| compound | symmetry | theory | average DOS within approximately ±0.2 eV of the Fermi level [states/eV per atom] | avg. Fermi velocity vF [10⁵ m/s] | near-EF spin polarization [%] | maximum atom-resolved spin moment [Bohr magnetons] |
|---|---|---|---|---|---|---|
| CoPdPt | I4mm | DFT-PBEsol | 0.959 | 3.868 | -63.07 | 2.103 |